crystal; space group; system; functional; remark; result
RuAl; Pm-3m; (201) surface, unreconstructed, vicinal to Al-ended (100), lowest-energy edge termination in PBEsol at midway chemical potentials, whose least coordinated atom is Al with 6 neighbours, with 0.5 more Al atoms per period than the crystal and its terraces would have; LDA on rescaled PBEsol geometries; not checked against measurements; work function 4.1 eV
a-InGaZnO₄ obtained at a quenching rate of 270 K ps⁻¹; -; "Ga atom (neighbours O at 1.80, 1.82 and 1.91 Å; H at 1.63 Å; nearest metal Zn at 3.13 Å; 1.63 Å from the defect) at an O vacancy holding two H (charge 0; as two H on metals; the missing O was bonded to 2 Ga and 1 Zn; nearest metals Zn at 1.8 Å, Ga at 2.0 Å, Ga at 2.2 Å, In at 3.6 Å and Zn at 3.7 Å)"; LAK on r2SCAN geometries; "such values missed their lab check; a learned potential made the glass; includes a lasting rearrangement of the glass"; "quadrupole coupling C_Q of ⁷¹Ga -14.4 MHz; field-gradient asymmetry η 0.88"
dissociative attachment process e + BBrI → I + BBr⁻ in the gas phase; -; -; r2SCAN-D4//ωB97X-D3(BJ); not checked against measurements; thermochemical threshold energy at 0 K 1.97 eV
reaction Ni(CH3CH(CH3)NCHCHNC(CH3)CH3)(iPr-dad)* → Ni(iPr-dad)* + CH3CH(CH3)NCHCHNC(CH3)CH3* on Ni/Si-terminated NiSi(111); -; iPr-dad: 1,4-diisopropyl-1,4-diazabutadiene; harmonic transition-state theory on RPBE//rev-vdW-DF2; "close to its periodic image, so may depend on the cell's size; the barrier may be far too high, as the path may not begin at the reactant's lowest pose; no saddle was found on the path"; "log10 of the forward rate constant in s⁻¹ (200 °C) -3.7; log10 of the forward rate constant in s⁻¹ (300 °C) -1.2; log10 of the forward rate constant in s⁻¹ (400 °C) 0.6"